Simulation summary

organosilicate glass (SiCOH) with one methyl group to each Si (modelled as Si22C22O33H66), reaction Si-O + CH3OH → Si-OCH3 + H-O of one molecule with one Si-O bond, at one 1.64 Å bond picked for a low transition state, with the attacked Si bonded to 3 O and 1 C, and the leaving O to 2 Si at an angle of 127° to the bond | r²SCAN+rVV10 (remark: this method missed its lab check on reaction energies; the glass is a bond-switching model) | ΔrG at 25 °C and gas partial pressures of 1 bar each: 0.32 eV | ΔrG at 400 °C and gas partial pressures of 1 bar each: 0.95 eV | ΔrG at 900 °C and gas partial pressures of 1 bar each: 1.74 eV
organosilicate glass (SiCOH) with one methyl group to three Si (modelled as Si30C10O55H30), reaction Si-O + CH3OH → Si-OCH3 + H-O of one molecule with one Si-O bond, at one 1.62 Å bond picked for a low transition state, with the attacked Si bonded to 4 O, and the leaving O to 2 Si at an angle of 122° to the bond | r²SCAN+rVV10 (remark: this method missed its lab check on reaction energies; the glass is a bond-switching model) | ΔrG at 25 °C and gas partial pressures of 1 bar each: 0.25 eV | ΔrG at 400 °C and gas partial pressures of 1 bar each: 0.90 eV | ΔrG at 900 °C and gas partial pressures of 1 bar each: 1.70 eV
GeSe2 glass, reaction Ge-Se + NH3 → Ge-NH2 + H-Se of one molecule with one Ge-Se bond, attack at the Ge of one GeSe4 unit, 2.35 Å bond taken as typical, leaving Se shared by 2 Ge with a bridging angle of 107° | r²SCAN+rVV10 (remark: this method missed its lab check on reaction energies; a learned potential made the glass) | ΔrG at 25 °C and gas partial pressures of 1 bar each: 1.14 eV | ΔrG at 400 °C and gas partial pressures of 1 bar each: 1.72 eV | ΔrG at 900 °C and gas partial pressures of 1 bar each: 2.43 eV
GeS2 glass, reaction Ge-S + HCl → Ge-Cl + H-S of one molecule with one Ge-S bond, attack at the Ge of one GeS4 unit, 2.21 Å bond taken as typical, leaving S shared by 2 Ge with a bridging angle of 98° | r²SCAN+rVV10 (remark: this method missed its lab check on reaction energies; a learned potential made the glass; other bonds change too) | ΔrG at 25 °C and gas partial pressures of 1 bar each: 0.53 eV | ΔrG at 400 °C and gas partial pressures of 1 bar each: 1.08 eV | ΔrG at 900 °C and gas partial pressures of 1 bar each: 1.76 eV
GeSe glass, reaction Ge-Se + HF → Ge-F + H-Se of one molecule with one Ge-Se bond, attack at the Ge of one GeSe4 unit, 2.4 Å bond taken as typical, leaving Se shared by 2 Ge with a bridging angle of 98° | r²SCAN+rVV10 (remark: this method missed its lab check on reaction energies; a learned potential made the glass) | ΔrG at 25 °C and gas partial pressures of 1 bar each: 1.06 eV | ΔrG at 400 °C and gas partial pressures of 1 bar each: 1.59 eV | ΔrG at 900 °C and gas partial pressures of 1 bar each: 2.25 eV
In2O3 glass, reaction In-O + H2 → In-H + H-O of one molecule with one In-O bond, for a single typical 2.23 Å bond, target In 6-fold coordinated by O, leaving O 4-fold by In at 101°, 103° and 114° to the bond | r²SCAN+rVV10 (remark: this method missed its lab check on reaction energies; a learned potential made the glass; other bonds change too; the search is unsure in glasses with a metal; reducing the cations instead may be far more favourable) | ΔrG at 25 °C and gas partial pressures of 1 bar each: 1.53 eV | ΔrG at 400 °C and gas partial pressures of 1 bar each: 2.02 eV | ΔrG at 900 °C and gas partial pressures of 1 bar each: 2.68 eV
hydrogen-free a-SiOC containing 9 at.% carbon (Si42C10O64 cell), reaction Si-C + CH3OH → Si-OCH3 + H-C of one molecule with one Si-C bond, for one 2.05 Å bond picked to give a low-energy transition state, where C bonded to 4 Si (at 100°, 101° and 113° to the bond) is displaced from Si bonded to 2 O and 2 C | r²SCAN+rVV10 (remark: this method missed its lab check on reaction energies; the glass is a bond-switching model) | ΔrG at 25 °C and gas partial pressures of 1 bar each: -0.35 eV | ΔrG at 400 °C and gas partial pressures of 1 bar each: 0.38 eV | ΔrG at 900 °C and gas partial pressures of 1 bar each: 1.32 eV
amorphous Ta3N5, reaction Ta-N + CH3OH → Ta-OCH3 + H-N of one molecule with one Ta-N bond, at one 2.11 Å bond picked for a low transition state, with the attacked Ta bonded to 6 N, and the leaving N to 4 Ta at angles of 95°, 119° and 148° to the bond | r²SCAN+rVV10 (remark: this method missed its lab check on reaction energies; a learned potential made the glass; other bonds change too; the search is unsure in glasses with a metal; the attacked bond doesn't fully break) | ΔrG at 25 °C and gas partial pressures of 1 bar each: 1.06 eV | ΔrG at 400 °C and gas partial pressures of 1 bar each: 1.84 eV | ΔrG at 900 °C and gas partial pressures of 1 bar each: 2.84 eV
amorphous SiC:H with a hydrogen content of 42 at.% (simulation cell Si40C44H60), reaction Si-CH3 + CH3OH → Si-OCH3 + CH4 of one molecule with one Si-CH3 bond, attack at Si in 4-fold C coordination, breaking a typical 1.89 Å bond to C, which has 3 H and 1 Si nearest neighbors and bond angles of 111°, 111° and 112° with that bond | r²SCAN+rVV10 (remark: this method missed its lab check on reaction energies; the glass is a bond-switching model) | G(products) − G(reactants) at 25 °C with the by-product in the gas phase and each gas at 1 bar: -1.05 eV | G(products) − G(reactants) at 400 °C with the by-product in the gas phase and each gas at 1 bar: -0.89 eV | G(products) − G(reactants) at 900 °C with the by-product in the gas phase and each gas at 1 bar: -0.67 eV
Hf2Si2O5N2 glass, reaction Si-N + H2 → Si-H + H-N of one molecule with one Si-N bond, one site picked for a low product, d(Si–N) = 1.78 Å, CN(attacked Si) = 3 O + 1 N, CN(leaving N) = 3 Si, ∠Si–N–Si = 116° and 120° to this bond | r²SCAN+rVV10 (remark: this method missed its lab check on reaction energies; a learned potential made the glass; the search is unsure in glasses with a metal) | ΔrG at 25 °C and gas partial pressures of 1 bar each: -0.66 eV | ΔrG at 400 °C and gas partial pressures of 1 bar each: -0.17 eV | ΔrG at 900 °C and gas partial pressures of 1 bar each: 0.50 eV
amorphous Si40O40N18C10H14 cell representing SiOCN with 11 at.% H, reaction Si-O + CH3OH → Si-OCH3 + H-O of one molecule with one Si-O bond, one site chosen for a low-lying TS, d(Si–O) = 1.63 Å, ∠Si–O–Si = 144°, 4 O on the attacked Si, 2 Si on the leaving O | r²SCAN+rVV10 (remark: this method missed its lab check on reaction energies; the glass is a bond-switching model) | ΔrG at 25 °C and gas partial pressures of 1 bar each: -0.25 eV | ΔrG at 400 °C and gas partial pressures of 1 bar each: 0.41 eV | ΔrG at 900 °C and gas partial pressures of 1 bar each: 1.24 eV
Y2Si2O7 glass, reaction Si-O + NH3 → Si-NH2 + H-O of one molecule with one Si-O bond, single reaction site chosen for low E_product, 1.65 Å bond, first shell of attacked Si: 4 O, of leaving O: 1 Si and 2 Y, θ at O = 92° and 122° relative to the bond | r²SCAN+rVV10 (remark: this method missed its lab check on reaction energies; a learned potential made the glass; other bonds change too; the search is unsure in glasses with a metal) | ΔrG at 25 °C and gas partial pressures of 1 bar each: 0.59 eV | ΔrG at 400 °C and gas partial pressures of 1 bar each: 1.25 eV | ΔrG at 900 °C and gas partial pressures of 1 bar each: 2.10 eV